Simulation summary

1. LiPbBr3 [Pnma]: r²SCAN+rVV10 crystallographic density D_x 5.71 g/cm3, decomposition energy ΔE_d (compound minus competing phases) 24 meV/atom, cohesive energy 3.14 eV per atom
2. Cu2MgO4 [P-1]: LDA crystallographic density D_x 4.78 g/cm3, electronic density of states at the Fermi level N(E_F) 0.17 per eV per atom
3. LaB3O6 [C2/c]: r²SCAN+rVV10 crystallographic density D_x 4.25 g/cm3, decomposition energy ΔE_d (compound minus competing phases) 20 meV/atom, cohesive energy 7.04 eV per atom; vs experiment: density 4.18 g/cm³ (monoclinic, single crystal)
4. Zr2Pt [Pnma], without spin polarization: r2SCAN crystallographic density D_x 10.01 g/cm3, cohesive energy 6.50 eV per atom, electronic density of states at the Fermi level N(E_F) 0.773 per eV per atom
5. Li2Fe2(PO4)(P2O7) [Cm]: r²SCAN+U crystallographic density D_x 3.32 g/cm3, decomposition energy ΔE_d (compound minus competing phases) 32 meV/atom
6. Pb(OH)2 [Pna2_1]: r²SCAN+rVV10 crystallographic density D_x 6.07 g/cm3, decomposition energy ΔE_d (compound minus competing phases) 63 meV/atom, cohesive energy 3.78 eV per atom; vs experiment: Pb(OH)2 (phase not stated): density 5.69 g/cm³
7. Cs2NiSb2 [Pnma]: r2SCAN crystallographic density D_x 4.68 g/cm3, decomposition energy ΔE_d (compound minus competing phases) 63 meV/atom, cohesive energy 2.65 eV per atom
8. Rb2CuAuBr6 [I4/mmm]: r²SCAN+rVV10 crystallographic density D_x 5.01 g/cm3, decomposition energy ΔE_d (compound minus competing phases) -5 meV/atom, cohesive energy 2.87 eV per atom
9. LaScS3 [Pnma]: r2SCAN crystallographic density D_x 4.07 g/cm3, decomposition energy ΔE_d (compound minus competing phases) -25 meV/atom, cohesive energy 5.76 eV per atom
10. RbTlCl4 [I41/a]: PBE crystallographic density D_x 3.31 g/cm3, decomposition energy ΔE_d (compound minus competing phases) -24 meV/atom, cohesive energy 2.61 eV per atom
11. Li2Ag2Sn [R-3m]: r2SCAN crystallographic density D_x 6.55 g/cm3, decomposition energy ΔE_d (compound minus competing phases) 36 meV/atom, cohesive energy 2.69 eV per atom, electronic density of states at the Fermi level N(E_F) 0.24 per eV per atom
12. Sr2LuTaO6 [P21/c]: r2SCAN crystallographic density D_x 7.67 g/cm3, decomposition energy ΔE_d (compound minus competing phases) 100 meV/atom, cohesive energy 6.67 eV per atom
13. K2FeZrSe4 [P2/m]: r2SCAN crystallographic density D_x 4.39 g/cm3, decomposition energy ΔE_d (compound minus competing phases) 72 meV/atom, cohesive energy 4.00 eV per atom
14. CsFe2F7 [Cmcm]: r²SCAN+U crystallographic density D_x 3.83 g/cm3, decomposition energy ΔE_d (compound minus competing phases) 11 meV/atom
15. C2H2NI [C2/m]: r²SCAN+D4 crystallographic density D_x 2.91 g/cm3, decomposition energy ΔE_d (compound minus competing phases) 293 meV/atom
16. Tl2SeCl4 [P4/mmm]: r²SCAN+rVV10 crystallographic density D_x 4.93 g/cm3, decomposition energy ΔE_d (compound minus competing phases) 75 meV/atom, cohesive energy 2.66 eV per atom